Computed values

When FeCoB2 (I-4m2) (-1% uniaxial strain along [100]) is calculated with GGA-PBEsol, the DOS near EF (about ±0.2 eV) is 0.566 states/eV per atom, the spin polarization ratio near the Fermi energy is -42.61 %, the highest spin moment of any atom is 1.470 Bohr magnetons, the E_strained − E_unstrained is 0.744 meV atom⁻¹ and the σ_uniaxial (tensile > 0) is -3.126 GPa.

We ran r²SCAN on cubic CaAu2In (Fm-3m) and found that its DOS near EF (about ±0.2 eV) is 0.351 states/eV per atom and its Fermi velocity averaged over the Fermi surface is 10.31 10⁵ m/s.

We ran r²SCAN on TaP (P-6m2) and found that its DOS near EF (about ±0.2 eV) is 0.147 states/eV per atom.

When orthorhombic TiNbMoN3 (Imm2) is calculated with TPSS, the DOS near EF (about ±0.2 eV) is 0.492 states/eV per atom.